Simulation summary

Task: estimate the r2SCAN+rVV10 result for NiSe (nickel(II) selenide) [P4_2/m].
Answer: K0 109 GPa